DFT results

Compound	Symmetry	System	Functional	Remark	Result
As_S point defect in suspended monolayer 2H-WS2	-	-	r2SCAN+rVV10	such values missed their lab check	transition level above valence band (0/-1) 0.55 eV; transition level below conduction band (0/-1) 1.43 eV; transition level relative to the vacuum level (0/-1) -5.40 eV
α-Si3N4	P31c	Bi on Si's site, on the 6c site with 4 N neighbours at a mean 1.74 Å	r2SCAN with HSE06 band edges	spin-orbit coupling matters here, and is left out; an unsure finite-size correction; the host's gap may be too narrow; this method missed its lab check	transition level above valence band (-1/-3) 5.53 eV; transition level below conduction band (-1/-3) 0.60 eV
monoclinic HfO2	P21/c	Pd on Hf's site, net spin 2 μB at charge +2 and 1 μB at charge +1	HSE	the host itself traps this carrier about as well	transition level above valence band (+2/+1) 0.26 eV; transition level below conduction band (+2/+1) 5.46 eV
α-Al2O3	R-3c	Os_Al, N↑ − N↓ equivalent to 1 μB at q = 0 and 0 μB at q = -1	HISS	this method missed its lab check	transition level above valence band (0/-1) 5.62 eV; transition level below conduction band (0/-1) 3.82 eV
bixbyite In2O3	-	Bi_In, most favourable atomic arrangement for each defect charge	DD-r2SCAN	not checked against measurements	transition level above valence band (+1/0) 2.30 eV; pressure coefficient of the transition level's height above the valence band (+1/0) 21 meV/GPa; pressure coefficient of the transition level's depth below the conduction band (+1/0) 15 meV/GPa
single interstitial Cu atom in a-GeSe	-	mean of per-cell minimum-energy sites	r²SCAN	not checked against measurements; a learned potential made the glass	transition level above valence band (+1/-1) 0.46 eV
rutile MgF2	-	N_F	HSE	a charge may not be stable; the host's gap may be too narrow	transition level above valence band (+3/+2) 2.14 eV; transition level below conduction band (+3/+2) 7.32 eV; transition level above valence band (+2/+1) 2.36 eV; transition level below conduction band (+2/+1) 7.10 eV; transition level above valence band (+1/0) 2.59 eV; transition level below conduction band (+1/0) 6.87 eV
Si2ON2	Cmc21	interstitial B	G₀W₀@r2SCAN + r2SCAN relaxation energies	a lower state may be missing; the host's gap may be too narrow; not converged with the cell's size; not checked against measurements	transition level above valence band (+1/0) 2.92 eV; transition level above valence band (0/-1) 3.89 eV; transition level above valence band (-1/-2) 6.20 eV